Calculated properties

- CoSO4 (cobalt sulfate) (Pnma, #62), nitrogen replacing oxygen (N_O) (3-fold site), on 1 of 32 sublattice sites: PBE0 (remark: not the ground state; doubtful) calculated max. energy gap near E_F 2.882 eV
- W (tungsten) (Pm-3n, #223), substitutional platinum (Pt_W) (12-fold site), on 1 of 32 sublattice sites: rVV10 ΔE_sub -0.35 eV
- TaSn2(0001) surface (P6222, #180), 9.8-Å-thick slab: r2SCAN work function 4.30 eV
- LiZnBO3 (P-1), neutral Li interstitial, 48-atom cell: r2SCAN+D3(BJ) calculated max. energy gap near E_F 4.009 eV, calculated HOMO-LUMO energy gap ΔE_HL 0.000 eV